First-principles data

According to HSE06 on r2SCAN geometries, a Zn atom (bonded to 4 O; 3.40 Å from the defect) at an O vacancy holding one H (charge +1; as H on metal; the missing O was bonded to 2 In and 1 Ga; nearest metals Ga at 1.8 Å, In at 2.3 Å, In at 2.4 Å, Ga at 3.3 Å and Zn at 3.4 Å) in amorphous InGaZnO4 of low density (4.75 g/cm³) (remark: such values missed their lab check; a learned potential made the glass) has a quadrupole coupling C_Q of ⁶⁷Zn of 44.0 MHz.